Within PBEsol, the band of the Si-O stretch of OH bonded to Si (mixed with the motion of the slab's own bonds; the lower in wavenumber of 2 such; one mode per cell) at the reacting site before the step O-H* + SiH2I2 → O-SiH2I* + HI on a-SiO₂ terminated by OH at an areal density of 4.1 nm⁻² (1.5 nm² cell) (remark: such values missed their lab check in r2SCAN+rVV10; one small patch, and a learned potential made the glass; less sure, as it couples to atoms that were held) is found to have a harmonic wavenumber of 899 cm-1.
Within rev-vdW-DF2, the band of the antisymmetric Si-H stretch of SiH3 bonded to Si (one mode per cell) at the reacting site after the step Si2H6(g) → SiH3* + SiH3* (at neighbouring atoms of two dimers in one row (bare Si and bare Ge)) on Si(001)-(2×1) surface terminated with hydrogen except at the reaction site (2.4 nm² cell) (remark: the product may have lower forms) is found to have a harmonic wavenumber of 2142 cm-1.